DFT results

We ran PBE+D3(BJ) on NaZn2Ge2 in I4/mmm and found that its volume is 19.0 Å³ per atom. We ran PBE0 on ZrSi2O6 in C222 and found that its calculated E_gap is 7.46 eV. We ran PW91 on Pb2TlTaO6 in Fm-3m and found that its ΔE_f is -1.61 eV per atom. When ZrVC2 in P4/mmm ((001)-plane biaxial strain: +3%) is calculated with DFT-r2SCAN, the volume is 11.6 Å³ per atom. When Ga7N2P5 in R3m (+1.5% biaxial strain in the (0001) plane) is calculated with DFT (LDA), the calculated E_gap is 0.00 eV. When NiFe in P-6m2 (-2.4% strain along the [1-100] axis, no transverse cell relaxation) is calculated with EAM (force field), the E_strain is 5.657 meV/atom and the uniaxial normal stress (compression negative) is -7.464 GPa. When ordered Sc0.75In0.25N in P2_1/m (ε_[100] = +0.75%, uniaxial) is calculated with SevenNet-l3i5+D3(BJ) (machine-learned potential), the E_strain is 0.589 meV/atom and the uniaxial normal stress (compression negative) is 2.161 GPa. Measurements on FeSi (P213) find a formation enthalpy of -78.5 kJ/mol, or -0.407 eV/atom (298 K). When FeSi in Pm-3m is calculated with DFT-PBEsol, the ΔE_f is -0.62 eV per atom.